Calculated properties

Compound, Symmetry, System, Functional, Lowest optical phonon at the zone centre (negative if imaginary) [cm⁻¹]
PbSiS4, "P-4m2, #115", -, SevenNet-l3i5+D3(BJ) (machine-learned potential), -62.56
In4PAs2Sb, Amm2, -, SevenNet-l3i5+D3(BJ) (machine-learned potential), 26.49
Rb2O6IBr, Cm, -, MACE-MPA-0 (machine-learned potential), 45.93
hexagonal diamond elemental silicon, "P6_3/mmc, #194", "+3.6% biaxial strain in the (0001) plane, other dimensions held", PBEsol, 99.26
Al2AsSb, "P3m1, #156", -, LDA, 56.86
zirconium disulphide, "P4_2/nmc, #137", -, PBE, -64.29
YLaSi2O7, "C2, #5", -, MACE-MPA-0 (machine-learned potential), 69.74
zinc-blende magnesium monosulfide, -, "+1.5% uniaxial strain along [111], other dimensions held", r2SCAN, 327.7
A-type lutetium sesquioxide, "P-3m1, #164", -0.75% biaxial strain in the (0001) plane, PBEsol, 100.7
InBiPBr, -, "two-dimensional crystal, +4% biaxial strain in its plane", PBEsol, 58.56
MnFe2CoNi8, "C2/m, #12", -, MEAM (force field), 131.8
LiMg6InO8, "P4/mmm, #123", -, PBE, 142.0